Simulation summary

Within HSE06 on r2SCAN geometries, an O atom (bonded to 2 Ga and 2 Zn; to 2 Ga and 1 Zn without the defect; 3.75 Å from the defect) at an O vacancy with one H 2.0 Å away (charge -1; as H on metal; the missing O was bonded to 2 Ga and 2 Zn; the metals nearest to the vacant site are Ga at 1.5 Å, Zn at 1.6 Å, Ga at 2.0 Å, Zn at 2.7 Å and Zn at 2.8 Å) in Ga-Zn-O in the amorphous phase (Ga:Zn at. ratio 2:1) (remark: such values missed their lab check; a learned potential made the glass; metals trap two of the electrons; the sign means little, as η is near 1) is found to have a ¹⁷O quadrupolar coupling constant C_Q of -3.20 MHz.